First-principles data

HSE06 on r2SCAN geometries predicts that a Zn atom (bonded to 4 O at 1.92 to 2.02 Å) in a-Ga-Zn-O (cation ratio Ga:Zn = 1:5) (defect-free, melt-quenched sample 7) (remark: such values missed their lab check; a learned potential made the glass) has a C_Q(⁶⁷Zn) of 25.7 MHz.